Simulation summary

crystal, symmetry, system, method, remark, result
Sr2AuO2Br, No. 166, -, PBEsol, doubtful, hole effective mass (harmonic mean over directions) 5.804 m_0
LaYMn2Co2Sb4, No. 21, -, PBEsol+SOC, -, density of states within about 0.2 eV of the Fermi energy 0.999 states/eV per atom; highest spin moment of any atom 2.910 μB; maximum on-site orbital magnetic moment (absolute value) 0.057 μB
Ag2Cu2TiSe4, No. 121, -, HSE06, without LO-TO splitting, maximum zone-center phonon frequency (no LO-TO splitting) 330 cm^-1
Ta3Nb3As3Sb2P, No. 5, (001) in-plane biaxial strain of -2.25%, r²SCAN, -, cell length a 4.881 Å; unit-cell edge length b 11.62 Å; lattice parameter c 7.901 Å; calculated density 10.26 g/cm3; average nearest-neighbor distance 2.576 Å; minimum distance from Nb to its nearest neighbors 2.570 Å